ScZr2NiIr2Al3 in Amm2 by r2SCAN → interband part of Im ε(ω) at a photon energy of 0.5 eV 66, interband part of Im ε(ω) at a photon energy of 0.75 eV 34, interband part of Im ε(ω) at a photon energy of 1 eV 24, interband part of Im ε(ω) at a photon energy of 1.25 eV 29, interband part of Im ε(ω) at a photon energy of 1.5 eV 29, interband part of Im ε(ω) at a photon energy of 2 eV 22